Simulation summary

Q: What does PBEsol give for Al$_{2}$LuSi$_{2}$ (P$\bar{3}$m1) (-0.8% biaxial strain parallel to (0001))?
A: The mean atomic volume is 18.7 Å³/atom.